Within ωB97M-V/SMD//B3LYP-D4, HF-induced splitting of SiH2(GeH3)-GeH3 (SiGe model cluster) at its Si–Ge bond with H3O⁺ as co-reactant under aqueous conditions (3 more waters included explicitly, 1 mol dm⁻³ etchant with its components already associated, proceeds associatively) (remark: this method missed its lab check; the change with temperature is unreliable; ωB97M-V's barriers for Ge and SiGe are far above those from measured etch rates) is found to have a Gibbs energy barrier at 80 °C (largest rise from the reactants or any minimum reached first) of 138.5 kJ/mol and a log10 of the Eyring rate per bond in s⁻¹ (80 °C, 1 mol/L of preassociated etchant) of -7.6.
Within ωB97M-V/SMD//B3LYP-D4, the wet-etch step in which water, helped by H3PO4, breaks the Si-Si bond of SiF2-Si on an edge of a ten-atom silicon cluster terminated by H (cluster model of the (100) Si face) (1 M etchant, 3 more waters treated explicitly, associative channel) (remark: this method missed its lab check; the change with temperature is unreliable) is found to have a Gibbs energy barrier at 80 °C (largest rise from the reactants or any minimum reached first) of 90.7 kJ/mol, a log10 of the Eyring rate per bond in s⁻¹ (80 °C, 1 mol/L of etchant) of -0.5, a Gibbs energy barrier at 160 °C (largest rise from the reactants or any minimum reached first) of 108.3 kJ/mol and a log10 of the Eyring rate per bond in s⁻¹ (160 °C, 1 mol/L of etchant) of -0.1.
the aqueous cleavage of the Si-N bond of Si(NH2)2(OH)-NH2 (a cluster model of silicon nitride) by HF2⁻ with NH4⁺ (3 further explicit waters, etchant at 1 mol/L, its parts already together, associative path) was studied in ωB97M-V/SMD//B3LYP-D4 (remark: this method missed its lab check; the change with temperature is unreliable; ωB97M-V's Si-N barriers are far below those from measured etch rates), where its Gibbs energy barrier at 80 °C (largest rise from the reactants or any minimum reached first, even off the path) equals 27.1 kJ/mol and its log10 of the Eyring rate per bond in s⁻¹ (80 °C, 1 mol/L of preassociated etchant) equals 8.9.
the aqueous oxidation of the Si-C bond in Si(OSiH3)(OH)2-CH3, a cluster model of a low-k organosilicate, by H2O2 with F⁻ (nonconcerted oxidation, 3 additional explicit H₂O, 1 M preformed etchant complex) was studied in ωB97M-V/SMD//B3LYP-D4 (remark: this method missed its lab check; the change with temperature is unreliable), where its Gibbs energy barrier at 80 °C (largest rise from the reactants or any minimum reached first) equals 169.0 kJ/mol and its log10 of the Eyring rate per bond in s⁻¹ (80 °C, 1 mol/L of preassociated etchant) equals -12.1.
the reaction of H3O⁺(aq) with the ZnTe model cluster Zn(OH)(H2O)2-TeH that hydrolyzes the Zn–Te bond (3 more waters included explicitly, 1 mol dm⁻³ etchant, proceeds by hydrolysis) was studied in ωB97M-V/SMD//B3LYP-D4 (remark: this method missed its lab check; the change with temperature is unreliable; the metal has fewer neighbors than in many solids, so may react far more easily than its film; the metal may hold too few waters; ωB97M-V's barriers on metals are below measured ones), where its Gibbs energy barrier at 80 °C (largest rise from the reactants or any minimum reached first) equals 40.0 kJ/mol, its log10 of the Eyring rate per bond in s⁻¹ (80 °C, 1 mol/L of etchant) equals 7.0, its Gibbs energy barrier at 160 °C (largest rise from the reactants or any minimum reached first) equals 39.4 kJ/mol and its log10 of the Eyring rate per bond in s⁻¹ (160 °C, 1 mol/L of etchant) equals 8.2.
Within ωB97M-V/SMD//B3LYP-D4, the attack of aqueous F⁻, accompanied by NH4⁺, on SiGe (modeled by the GeH(OH)2-SiH3 cluster) with rupture of the Ge–Si bond (3 more waters included explicitly, 1 mol dm⁻³ etchant with its components already associated, proceeds associatively) (remark: this method missed its lab check; the change with temperature is unreliable; ωB97M-V's barriers for Ge and SiGe are far above those from measured etch rates) is found to have a Gibbs energy barrier at 80 °C (largest rise from the reactants or any minimum reached first) of 148.1 kJ/mol and a log10 of the Eyring rate per bond in s⁻¹ (80 °C, 1 mol/L of preassociated etchant) of -9.0.